Q: What does optB86b-vdW on r²SCAN geometries give for solute La atoms in molybdenum monophosphide in P-6m2 (element-rich limits at μi = μi(pure element) or where a vacancy formation energy reaches zero, other compounds neglected) (remark: the same calculation in r2SCAN missed its lab check; this route is in doubt)?
A: The Q (V_Mo mechanism, equilibrium, Mo-rich, from the most stable site) is 5.72 eV and the equilibrium activation energy Q for diffusion via Mo vacancies in the P-rich limit, measured from its lowest-energy site is 4.35 eV.

Task: estimate the r2SCAN result for solute Sn atoms in AlMo3 in Pm-3n (element-rich limits at μi = μi(pure element) or where a vacancy formation energy reaches zero, other compounds neglected) (remark: this method missed its lab check; this route is in doubt).
Answer: Q (V_Mo mechanism, equilibrium, Mo-rich, from the most stable site) 7.90 eV and equilibrium activation energy Q for diffusion via Mo vacancies in the Al-rich limit, measured from its lowest-energy site 6.19 eV